Calculated properties

| compound | case | functional | remark | ionization energy [eV] |
|---|---|---|---|---|
| InGe2SbS5 | 2D form, +2.4% biaxial strain in its plane | LDA | doubtful | 5.95 |
| indium(III) sulfide (In2S3) | 2D form | PBEsol | - | 5.90 |